At the DFT-PBEsol level, monoclinic SnSi2Ge2 (space group No. 8) shows an E_mix (ref. SnGe4 and SnSi4, both C2/m) of 12.02 meV atom⁻¹.